Q: What does PET-OMAD-S (machine-learned potential) give for Pb7STe6 (R-3m, rhombohedral)?
A: The min. optical phonon freq. at Γ (imag. as negative) is 22.91 1/cm.

Q: What does vdW-DF2 give for MgCoPb (P4/nmm)?
A: The min. optical phonon freq. at Γ (imag. as negative) is 61.04 1/cm.

Task: estimate the GGA-PBEsol result for Na2NbO4Tl (I-42m, tetragonal) (remark: doubtful: two programs disagree under PBEsol).
Answer: min. optical phonon freq. at Γ (imag. as negative) -37.73 1/cm

Task: estimate the SevenNet-0 (machine-learned potential) result for Cd7HgS6Se2 (P3m1, trigonal).
Answer: min. optical phonon freq. at Γ (imag. as negative) 15.97 1/cm

Task: estimate the vdW-DF result for GeRe3 (Pm-3n, cubic).
Answer: min. optical phonon freq. at Γ (imag. as negative) -77.96 1/cm

Q: What does GGA-PBEsol give for Au4AgSn (Cmmm)?
A: The min. optical phonon freq. at Γ (imag. as negative) is -31.06 1/cm.

Q: What does PET-OMat-S (machine-learned potential) give for CoFe2Pt (I4/mmm, tetragonal)?
A: The min. optical phonon freq. at Γ (imag. as negative) is 125.6 1/cm.

Task: estimate the MACE-MPA-0 (machine-learned potential) result for NiPtW6 (P4/mmm, tetragonal).
Answer: min. optical phonon freq. at Γ (imag. as negative) 65.27 1/cm

Task: estimate the GGA-PBEsol result for Fe5Hg (Cmmm, orthorhombic).
Answer: min. optical phonon freq. at Γ (imag. as negative) 75.41 1/cm

Task: estimate the HSE result for La2O2Y (I4/mmm, tetragonal).
Answer: min. optical phonon freq. at Γ (imag. as negative) 39.18 1/cm

Q: What does PBEsol+D3(BJ) give for strontium digallide (P6/mmm, hexagonal) (under uniaxial strain of +4.5% in the [1-100] direction)?
A: The min. optical phonon freq. at Γ (imag. as negative) is 71.78 1/cm.

Q: What does PET-OMat-S (machine-learned potential) give for Al9CoMoRu (R3, rhombohedral)?
A: The min. optical phonon freq. at Γ (imag. as negative) is 107.9 1/cm.

Q: What does GGA-PBEsol give for Al2InN4Sc (P4/mmm, tetragonal)?
A: The min. optical phonon freq. at Γ (imag. as negative) is 74.48 1/cm.

Q: What does MACE-MPA-0 (machine-learned potential) give for Nb4Ge2BC (P312)?
A: The min. optical phonon freq. at Γ (imag. as negative) is 88.44 1/cm.

Q: What does SevenNet-l3i5 (machine-learned potential) give for Au7Mn2 (P-31m, trigonal) (remark: not the ground state)?
A: The min. optical phonon freq. at Γ (imag. as negative) is 24.87 1/cm.

Task: estimate the SevenNet-0 (machine-learned potential) result for LaO6V2 (C2/m, monoclinic) (remark: doubtful: it relaxed to a cell whose proportions differ from the given one's by over 8%).
Answer: min. optical phonon freq. at Γ (imag. as negative) -31.41 1/cm